Computed values

InGaSe<sub>2</sub> (No. 160), under uniaxial strain of +3.6% in the [11-20] direction, other dimensions fixed by LDA -> E<sub>strain</sub> 8.160 meV per atom, uniaxial stress (+ tensile, − compressive) 2.686 GPa
V<sub>2</sub>NbTa<sub>2</sub>C<sub>5</sub> (No. 71), uniaxial strain ∥ [010]: +1.2% by MACE-MPA-0 (machine-learned potential) -> E<sub>strain</sub> 2.712 meV per atom, uniaxial stress (+ tensile, − compressive) 6.803 GPa
cubic strontium titanate (No. 221), (110) plane strained biaxially by +2%, remaining dimensions unchanged by PET-OMat-S (machine-learned potential) -> E<sub>strain</sub> 11.88 meV per atom, direction-averaged in-plane stress σ<sub>ip</sub> (positive for tension) 7.402 GPa
La<sub>2</sub>GaAlO<sub>6</sub> (No. 12), +0.5% (001) biaxial strain by LDA -> E<sub>strain</sub> 0.602 meV per atom, direction-averaged in-plane stress σ<sub>ip</sub> (positive for tension) 2.026 GPa
α-MnTe (P63/mmc), +1.6% biaxial strain in the (0001) plane by SevenNet-0 (machine-learned potential) (remark: doubtful: it relaxed to a cell whose proportions differ from the given one's by over 8%) -> E<sub>strain</sub> 3.615 meV per atom, direction-averaged in-plane stress σ<sub>ip</sub> (positive for tension) 1.577 GPa
indium phosphide, uniaxial strain ∥ [001]: +2.4% by rSCAN -> E<sub>strain</sub> 2.710 meV per atom, uniaxial stress (+ tensile, − compressive) 1.555 GPa
Hf<sub>2</sub>ZrVO<sub>8</sub> (No. 65), -1.2% (001) biaxial strain by MACE-MPA-0 (machine-learned potential) -> E<sub>strain</sub> 3.228 meV per atom, direction-averaged in-plane stress σ<sub>ip</sub> (positive for tension) -3.502 GPa
In<sub>3</sub>GaSe<sub>3</sub>S (No. 156), +1% (0001) biaxial strain by SevenNet-l3i5+D3(BJ) (machine-learned potential) -> E<sub>strain</sub> 1.556 meV per atom, direction-averaged in-plane stress σ<sub>ip</sub> (positive for tension) 0.888 GPa
Ti<sub>2</sub>CrN<sub>3</sub> (No. 12), strained +4.5% in shear between [010] and [001] by PET-OMat-S (machine-learned potential) -> E<sub>strain</sub> 7.296 meV per atom, τ<sub>shear</sub> 5.869 GPa
Zn<sub>4</sub>S<sub>3</sub>Te (No. 8), -1% (001) biaxial strain by SevenNet-0 (machine-learned potential) -> E<sub>strain</sub> 1.182 meV per atom, direction-averaged in-plane stress σ<sub>ip</sub> (positive for tension) -0.842 GPa
PbSiC2 (P3m1), -3% biaxial strain in the (0001) plane by PET-OMat-S (machine-learned potential) -> E<sub>strain</sub> 24.71 meV per atom, direction-averaged in-plane stress σ<sub>ip</sub> (positive for tension) -9.666 GPa
SnWO<sub>5</sub> (No. 31), (001) plane strained biaxially by -3%, remaining dimensions unchanged by GGA-PBE (remark: doubtful) -> E<sub>strain</sub> 36.03 meV per atom
Sn (Fm-3m), +2.4% uniaxial strain along [111] by PET-MAD-S 1.6 (machine-learned potential) -> E<sub>strain</sub> 1.387 meV per atom, uniaxial stress (+ tensile, − compressive) 0.748 GPa
ilmenite CdTiO3 (R-3), +2% biaxial strain in the (0001) plane by MACE-MPA-0 (machine-learned potential) -> E<sub>strain</sub> 9.148 meV per atom, direction-averaged in-plane stress σ<sub>ip</sub> (positive for tension) 5.894 GPa
Ge<sub>5</sub>SiN<sub>8</sub> (No. 166), -2.4% (0001) biaxial strain by PET-OMat-S (machine-learned potential) -> E<sub>strain</sub> 22.55 meV per atom, direction-averaged in-plane stress σ<sub>ip</sub> (positive for tension) -15.99 GPa
HfReS2Te2 (Imm2), -1% biaxial strain in the (001) plane by PET-MAD-S 1.6 (machine-learned potential) -> E<sub>strain</sub> 1.324 meV per atom, direction-averaged in-plane stress σ<sub>ip</sub> (positive for tension) -0.898 GPa